DFT results

- V2SnC MAX phase: DFT (r2SCAN) mass density 7.14 g/cm3, E_compound − E_competing phases 44 meV atom⁻¹, cohesive energy (E_coh) 5.44 eV atom⁻¹, D(EF) 0.56 per eV per atom
- Ta2Al4C5 (R-3m): DFT (r2SCAN) mass density 7.13 g/cm3, E_compound − E_competing phases 44 meV atom⁻¹, cohesive energy (E_coh) 6.56 eV atom⁻¹, D(EF) 0.13 per eV per atom
- PbSiO4 (#82): DFT (r2SCAN) mass density 4.63 g/cm3, E_compound − E_competing phases 223 meV atom⁻¹, cohesive energy (E_coh) 4.91 eV atom⁻¹
- KSbO3-type Bi3Ir3O11: DFT (r2SCAN) mass density 11.03 g/cm3, E_compound − E_competing phases -9 meV atom⁻¹, cohesive energy (E_coh) 4.60 eV atom⁻¹, D(EF) 0.20 per eV per atom
- MgZr3O (#63): DFT (r2SCAN) mass density 5.64 g/cm3, E_compound − E_competing phases 85 meV atom⁻¹, cohesive energy (E_coh) 5.45 eV atom⁻¹, D(EF) 0.55 per eV per atom
- lithium calcium phosphate (LiCaPO4) (#169): DFT (r2SCAN) mass density 2.93 g/cm3, E_compound − E_competing phases 14 meV atom⁻¹, cohesive energy (E_coh) 5.54 eV atom⁻¹
- La3InO6 (#36): DFT (r2SCAN) mass density 6.33 g/cm3, E_compound − E_competing phases 29 meV atom⁻¹, cohesive energy (E_coh) 6.33 eV atom⁻¹
- RbUO3 (Pm-3m): DFT (r2SCAN) mass density 7.59 g/cm3, E_compound − E_competing phases -62 meV atom⁻¹, cohesive energy (E_coh) 6.13 eV atom⁻¹
- Sr6Cu3N5 (#105): DFT (r2SCAN) mass density 4.79 g/cm3, E_compound − E_competing phases -14 meV atom⁻¹, cohesive energy (E_coh) 3.93 eV atom⁻¹
- CsK2Cu3As2 (#166): DFT (r2SCAN) mass density 4.40 g/cm3, E_compound − E_competing phases -19 meV atom⁻¹, cohesive energy (E_coh) 2.88 eV atom⁻¹
- PbMgO3 (#161): DFT (r2SCAN) mass density 7.70 g/cm3, E_compound − E_competing phases -11 meV atom⁻¹, cohesive energy (E_coh) 4.40 eV atom⁻¹
- sodium indate (NaInO2) (#166): DFT (r2SCAN) mass density 5.70 g/cm3, cohesive energy (E_coh) 4.17 eV atom⁻¹
- Ba3MnN3 (#176): DFT (r2SCAN) mass density 5.31 g/cm3, E_compound − E_competing phases -37 meV atom⁻¹, cohesive energy (E_coh) 4.21 eV atom⁻¹, D(EF) 0.33 per eV per atom
- wadeite-type K2HfSi3O9: DFT (r2SCAN) mass density 3.82 g/cm3, E_compound − E_competing phases -11 meV atom⁻¹, cohesive energy (E_coh) 6.25 eV atom⁻¹
- nickel hydride (NiH) (#225): DFT (r2SCAN) mass density 7.96 g/cm3, E_compound − E_competing phases 6 meV atom⁻¹, cohesive energy (E_coh) 3.50 eV atom⁻¹, D(EF) 0.37 per eV per atom
- TlCr3O8 (#12): r²SCAN+U mass density 4.44 g/cm3, E_compound − E_competing phases -12 meV atom⁻¹
- ScAl2CON (R3m): DFT (r2SCAN) mass density 3.50 g/cm3, E_compound − E_competing phases 3 meV atom⁻¹, cohesive energy (E_coh) 6.24 eV atom⁻¹
- TiNb5C4 (#12): DFT (r2SCAN) mass density 7.24 g/cm3, E_compound − E_competing phases 46 meV atom⁻¹, cohesive energy (E_coh) 7.39 eV atom⁻¹, D(EF) 0.38 per eV per atom
- Cu3Ga3Te4Se2 (#5): r²SCAN+rVV10 mass density 5.90 g/cm3, E_compound − E_competing phases 17 meV atom⁻¹, cohesive energy (E_coh) 3.46 eV atom⁻¹
- PdAg2 (#164): revTPSS mass density 11.28 g/cm3, D(EF) 0.40 per eV per atom
- ThTe2Br2 (#12): r²SCAN+rVV10 mass density 6.07 g/cm3, E_compound − E_competing phases 13 meV atom⁻¹, cohesive energy (E_coh) 4.26 eV atom⁻¹
- V4SiSb2 (#140): DFT (r2SCAN) mass density 6.66 g/cm3, E_compound − E_competing phases 8 meV atom⁻¹, cohesive energy (E_coh) 4.46 eV atom⁻¹, D(EF) 0.63 per eV per atom
- GeSeS (#24): DFT (r2SCAN) mass density 3.87 g/cm3, E_compound − E_competing phases 10 meV atom⁻¹, cohesive energy (E_coh) 3.46 eV atom⁻¹; vs expt.: GeSeS (β): density = 3.6 g/cm³ (phase obtained by shock compression)
- GdCoC (#131): DFT (r2SCAN) mass density 8.06 g/cm3, E_compound − E_competing phases -11 meV atom⁻¹, cohesive energy (E_coh) 5.74 eV atom⁻¹, D(EF) 0.49 per eV per atom